Within r2SCAN, Sr$_{2}$Na$_{2}$NCl$_{3}$ (space group R$\bar{3}$m, #166) is found to have a volume of 22 Å³/atom.

CoCa$_{4}$O$_{5}$ (space group R$\bar{3}$m, #166) was studied in r2SCAN, where its volume equals 13 Å³/atom.

YCa$_{3}$Sb$_{3}$ (space group R3c, #161) was studied in r2SCAN+rVV10, where its volume equals 29 Å³/atom.

Within PBE, WSc$_{2}$B$_{6}$ (space group R$\bar{3}$m, #166) is found to have a volume of 9 Å³/atom.